crystal	symmetry	case	functional	result	experimental value
monoclinic NiPdCl4	P2_1/m, no. 11	-	r²SCAN+U+rVV10	theoretical density 4.06 g/cc; energy above the convex hull of competing phases 37 meV per atom	-
CsPd2AuS4	Cmmm	-	HSE	calculated min. direct gap 1.87 eV	-
rhombohedral DyGa3Ge3	R3, no. 146	temperature: 300, doping: 21	scattering in proportion to the density of states in r²SCAN	thermoelectric power for 10²¹ electrons/cm³ at 300 K assuming a relaxation time inversely proportional to the density of states -24 uV/K	-
Cs2HgCl4	I4/mmm	-	HSE	calculated min. direct gap 4.07 eV; theoretical density 4.01 g/cc; energy above the convex hull of competing phases 17 meV per atom	-
tetragonal BaPbTi2O6	I4mm, no. 107	-	HSE	calculated energy gap 3.25 eV	-
orthorhombic EuPd2Ga	Cmcm, no. 63	-	r²SCAN+U, with Eu²⁺ and U = 5 eV	bottom of the unoccupied 4f states (r2SCAN+U) 8.9 eV; highest filled 4f level in r2SCAN+U -1.4 eV	-
monoclinic copper germanium selenide	Cm, no. 8	-	r²SCAN	total magnetic moment per atom 0.00 μB per atom	-
beta-gallium telluride	-	-	optB86b-vdW	heat of formation -0.32 eV/atom	GaTe (C2/m): formation enthalpy = -78 kJ/mol (298 K, calorimetry)
monoclinic Na2ThS3	C2/c, no. 15	-	HSEsol	total magnetic moment per atom 0.00 μB per atom	-
demicheleite-(Cl) (bismuth sulfochloride)	-	-	r²SCAN	electronic dielectric permittivity ε_el (r2SCAN meta-GGA) 6.56	-
cubic TiMn	Pm-3m, no. 221	-	r²SCAN	cell volume per atom 13.9 Å³/atom	-
monoclinic K2ZrGe2O7	C2/c, no. 15	-	G₀W₀@r²SCAN	offset of the lowest direct bandgap above the fundamental bandgap in one-shot GW before excitonic corrections 0.03 eV	-
tetragonal LiIrNbO6	P4_2nm, no. 102	-	r²SCAN	total magnetic moment per atom 0.00 μB per atom	-
monoclinic KMoP2Se7	C2, no. 5	-	r²SCAN	heat of formation -0.43 eV/atom	-
orthorhombic NaCa2SbH2	Cmcm, no. 63	-	r²SCAN	theoretical density 2.93 g/cc; E_coh per atom 2.84 eV/atom	-
hexagonal LiCa2Sb	P6_3/mmc, no. 194	-	GGA-PBE	theoretical density 2.72 g/cc; energy above the convex hull of competing phases 133 meV per atom; E_coh per atom 2.61 eV/atom; N(E_F) 0.15 per eV per atom	-
AgPb3O6	C2/m	-	r²SCAN	theoretical density 7.04 g/cc; energy above the convex hull of competing phases 149 meV per atom; E_coh per atom 3.58 eV/atom; N(E_F) 0.11 per eV per atom	-
triclinic Cs3MnO2(SeO3)	P-1, no. 2	-	r²SCAN+U	theoretical density 4.65 g/cc	-
monoclinic Sr2ZrNbO6	P2_1/c, no. 14	u: 3.2, j: 0.29, bands: r2scan, kelvin: 600	r²SCAN+DMFT on the frontier bands at 600 K with U = 3.2 eV and J = 0.29 eV	instantaneous local magnetic moment along one axis from DMFT on the frontier bands 1 μB	-
rhombohedral Li2HgSc2Te5	R3m, no. 160	-	r²SCAN+rVV10	total magnetic moment per atom 0.00 μB per atom	-
orthorhombic La2Co2O5	Ima2, no. 46	-	r²SCAN+U	theoretical density 6.40 g/cc; energy above the convex hull of competing phases 25 meV per atom	-
monoclinic barium fluoride	P2_1/m, no. 11	-	HSE	calculated energy gap 7.91 eV	BaF2 (Fm-3m): band gap = 10.5 eV
orthorhombic Na2LiBr3	Cmc2_1, no. 36	-	GGA-PBE	bulk elastic modulus 17 GPa	-
BaBiTeS2	P21	-	r²SCAN+rVV10	total magnetic moment per atom 0.00 μB per atom	-